Calculated properties

| Compound | Method | Remark | Result |
|---|---|---|---|
| Re (hcp) bicrystal with a (20-23) symmetric tilt boundary, rotation axis [1-210] | PBEsol | the same calculation in r2SCAN missed its lab check | interfacial energy of the grain boundary 1.619 J m-2 |
| Σ67 (337)[1-10] symmetric tilt grain boundary in fluorite NiSi2 | r²SCAN | not checked against measurements; a lower structure may exist; may depend on the cell's size | specific grain boundary energy 0.774 J m-2; excess volume per area, ΔV/A 0.17 Å |
| (-9 16 -7)/(-1 1 0) asymmetric tilt grain boundary with a 25.9° misorientation about [111] in fcc Cu | RPBE | not checked against measurements | specific grain boundary energy 0.8 J m-2 |
| (334) symmetric tilt boundary about the [1-10] axis in β-phase Sn | PBEsol | the same calculation in r2SCAN missed its lab check; a lower structure may exist; the boundary is a wide layer | interfacial energy of the grain boundary 0.389 J m-2 |
| Σ13 (320)[001] symmetric tilt grain boundary in rock-salt HfN | RPBE | not checked against measurements | interfacial energy of the grain boundary 1.705 J m-2 |
| Σ9 (771)/(-5-57) [1-10] asymmetric tilt boundary in an fcc rhodium bicrystal | r²SCAN | this method missed its lab check | specific grain boundary energy 1.287 J m-2; excess volume per area, ΔV/A 0.27 Å |
| the Σ3 (110) twist grain boundary in CsCl-type RuAl | PBEsol | not checked against measurements | interfacial energy of the grain boundary 0.672 J m-2 |
| Σ97 (978)[11-2] symmetric tilt grain boundary in bcc Ta | r²SCAN | this method missed its lab check; may depend on the cell's size | interfacial energy of the grain boundary 1.449 J m-2; GB excess volume per unit area 0.16 Å |
| Σ83 (735)[11-2] symmetric tilt grain boundary in rock-salt MgO | PBEsol | not checked against measurements | interfacial energy of the grain boundary 2.438 J m-2 |
| the (11-26)[1-100] symmetric tilt grain boundary in hcp Ru | PBEsol | the same calculation in r2SCAN missed its lab check | interfacial energy of the grain boundary 2.030 J m-2 |
| the Σ31 (651)[-111] symmetric tilt grain boundary in bcc W | RPBE | the same calculation in r2SCAN missed its lab check | interfacial energy of the grain boundary 2.110 J m-2 |
| the Σ13 (320)[001] symmetric tilt grain boundary in rutile TiO2 | PBEsol | not checked against measurements; may depend on the cell's size | interfacial energy of the grain boundary 0.974 J m-2 |
| Σ7 (111) twist grain boundary in fcc Au | r²SCAN | this method missed its lab check; sensitive to the k-points | interfacial energy of the grain boundary 0.157 J m-2; GB excess volume per unit area 0.18 Å |
| the Σ41 (443)[1-10] symmetric tilt grain boundary in bcc Mo | PBEsol | the same calculation in r2SCAN missed its lab check | interfacial energy of the grain boundary 2.064 J m-2 |
| Σ27 (115)[1-10] symmetric tilt grain boundary in fcc Al | RPBE | the same calculation in r2SCAN missed its lab check | interfacial energy of the grain boundary 0.413 J m-2 |
| Σ9 (111)/(-1-15)[1-10] asymmetric tilt grain boundary in CsCl-type NiAl | r²SCAN | not checked against measurements | specific grain boundary energy 1.088 J m-2; excess volume per area, ΔV/A 0.34 Å |
| Σ3 [1-10] asymmetric tilt CSL boundary joining the (771) and (113) planes in diamond-cubic carbon | HSE06 | not checked against measurements; a lower structure may exist; may depend on the cell's size | interfacial energy of the grain boundary 2.326 J m-2 |
| symmetric tilt boundary on the (30-31) plane of hcp zirconium, rotation axis [1-210] | r²SCAN | this method missed its lab check; a lower structure may exist; may depend on the cell's size | specific grain boundary energy 0.547 J m-2; excess volume per area, ΔV/A 0.06 Å |
| (11-22) boundary between twin-related grains of WC in the WC crystal structure | RPBE | not checked against measurements | interfacial energy of the grain boundary 3.337 J m-2 |
| asymmetric 48.6° grain boundary (2 -5 0)/(-14 -1 8) (Σ87) in L12 Al3Sc | PBEsol | not checked against measurements | specific grain boundary energy 1.2 J m-2 |
| the asymmetric 82° grain boundary (2 -1 -3)/(-3 1 -16) in Os2Al3-type Ru2Al3 | PBEsol | not checked against measurements | specific grain boundary energy 1.64 J m-2 |
| Σ29 (423)[11-2] symmetric tilt grain boundary in fluorite CoSi2 | r²SCAN | not checked against measurements; may include another fault beside the boundary; a lower structure may exist | interfacial energy of the grain boundary 1.324 J m-2; GB excess volume per unit area 0.24 Å |
| Σ5 [001] (110)/(7-10) asymmetrical tilt grain boundary in face-centered cubic iridium | PBEsol | the same calculation in r2SCAN missed its lab check | interfacial energy of the grain boundary 2.002 J m-2 |
| the (10-15) twin boundary in WC-type TaN | RPBE | not checked against measurements | interfacial energy of the grain boundary 2.230 J m-2 |
| bcc Nb Σ11[1-10](332) symmetric tilt GB | PBEsol | the same calculation in r2SCAN missed its lab check | interfacial energy of the grain boundary 1.176 J m-2 |
| 96° (3 -2 5)/(-4 1 -5) asymmetric grain boundary in MnP-type NiSi | RPBE | not checked against measurements; a lower structure may exist | specific grain boundary energy 0.94 J m-2 |
| asymmetric 33.6° grain boundary (-2 -13 5)/(-3 -3 2) (Σ33) in CsCl-type OsAl | PBEsol | not checked against measurements | specific grain boundary energy 1.57 J m-2 |
| Σ9 (111)/(-1-15)[1-10] asymmetric tilt grain boundary in rock-salt TaC | r²SCAN | not checked against measurements | specific grain boundary energy 2.046 J m-2; excess volume per area, ΔV/A 0.33 Å |
| the (011) twin boundary in monoclinic HfO2 | HSE06 | not checked against measurements; may depend on the cell's size | interfacial energy of the grain boundary 0.755 J m-2 |
| (-121)-oriented twin boundary within monoclinic ZrO2 | HSE06 | not checked against measurements; a lower structure may exist | interfacial energy of the grain boundary 1.555 J m-2 |
| the Σ41 (443)[1-10] symmetric tilt grain boundary in CsCl-type RhAl | r²SCAN | not checked against measurements; a lower structure may exist | interfacial energy of the grain boundary 1.682 J m-2; GB excess volume per unit area 0.51 Å |
| C11b MoSi2 (301)[010] symmetric tilt grain boundary | PBEsol | not checked against measurements | interfacial energy of the grain boundary 1.855 J m-2 |